First-principles data

LuNiAl<sub>2</sub> [No. 63]
functional: r²SCAN
density of states within about 0.4 eV of the Fermi level: 0.389 states/eV per atom

YCoFeSiGe [No. 115], superlattice with a 1 + 1 repeat
functional: WC
density of states within about 0.4 eV of the Fermi level: 0.624 states/eV per atom

NiAs-type TiS
functional: GGA-PBEsol
density of states within about 0.4 eV of the Fermi level: 0.563 states/eV per atom

NbMo3 [P4/mmm]
functional: r²SCAN
density of states within about 0.4 eV of the Fermi level: 0.511 states/eV per atom

Hf<sub>2</sub>Sn<sub>2</sub>S<sub>2</sub>Se<sub>5</sub>Te [No. 156], superlattice with a 2 + 2 repeat
functional: SCAN
density of states within about 0.4 eV of the Fermi level: 0.124 states/eV per atom

SrPtSi<sub>2</sub>Ge [No. 107]
functional: HSEsol
density of states within about 0.4 eV of the Fermi level: 0.241 states/eV per atom

Hf2MnNi2 [Immm]
functional: r²SCAN
density of states within about 0.4 eV of the Fermi level: 0.818 states/eV per atom
spin polarisation near the Fermi level: -12.61 %
largest spin moment on one atom: 3.544 μB

SrFeCoP<sub>2</sub> [No. 119]
functional: r²SCAN
density of states within about 0.4 eV of the Fermi level: 0.429 states/eV per atom

PbCu<sub>2</sub>O<sub>3</sub> [No. 59]
functional: LDA
density of states within about 0.4 eV of the Fermi level: 0.344 states/eV per atom

LuScCu<sub>2</sub>Si<sub>2</sub> [No. 164], superlattice with a 1 + 1 repeat
functional: GGA-PBEsol
density of states within about 0.4 eV of the Fermi level: 0.440 states/eV per atom

Ta<sub>2</sub>NiRh [No. 10], superlattice with a 2 + 2 repeat
functional: r²SCAN
density of states within about 0.4 eV of the Fermi level: 0.875 states/eV per atom

Y<sub>2</sub>CuInC [No. 123]
functional: PBEsol+U+SOC
density of states within about 0.4 eV of the Fermi level: 0.702 states/eV per atom